Simulation summary

Task: estimate the r²SCAN result for CuNbO$_{3}$ [C2/c, monoclinic].
Answer: formation energy -2.1 eV atom⁻¹

Q: What does r²SCAN+rVV10, against HSE06's band edges give for H in an interstitial position ($\mathrm{H_{i}}$) in Te$_{17}$Se$_{12}$ [P1, triclinic]?
A: The formation energy of H_i⁺ at the VBM is 0.64 eV.

Task: estimate the r²SCAN+U+rVV10 result for PbBiMn$_{2}$AlO$_{8}$ [Cm, monoclinic].
Answer: cell volume per atom 13 Å3/atom

Task: estimate the PBEsol result for SrPtSn [P$\bar{6}$2m, hexagonal].
Answer: bulk modulus B 79 GPa

Task: estimate the r²SCAN+rVV10 result for Cu$_{5}$Pb$_{2}$Sn$_{4}$ [P$\bar{3}$m1, trigonal].
Answer: cell volume per atom 20 Å3/atom

Q: What does r²SCAN give for MgGa2Te4 [Pc]?
A: The formation energy is -0.6 eV atom⁻¹.

Task: estimate the r²SCAN result for Mg$_{2}$Hf$_{5}$B$_{8}$ [P$\bar{3}$m1, trigonal].
Answer: theoretical electronic band gap 0.0 eV

Task: estimate the r²SCAN result for YNiTl (311) [Pmma, orthorhombic] (non-spin-polarized).
Answer: workfunction 3.7 eV

Q: What does r²SCAN give for Ag$_{2}$ZnCl$_{4}$ [Fd$\bar{3}$m, cubic]?
A: The mass density is 4.37 g/cc, the signed distance to the hull of all other phases (positive above) is 10 meV atom⁻¹ and the cohesive energy E$_{c}$ is 2.70 eV atom⁻¹.

Q: What does r²SCAN give for Sr$_{6}$Zr$_{3}$O$_{10}$S$_{2}$ [P2$_{1}$/c, monoclinic]?
A: The magnetic moment is 0.0 Bohr magnetons per atom.

Task: estimate the r²SCAN+rVV10 result for CsAlTe$_{2}$ [I$\bar{4}$2d, tetragonal].
Answer: cell volume per atom 39 Å3/atom

Q: What does r²SCAN give for Ni$_{3}$Al$_{2}$Si$_{3}$ (102) [Pmmn, orthorhombic] (non-spin-polarized)?
A: The workfunction is 4.8 eV.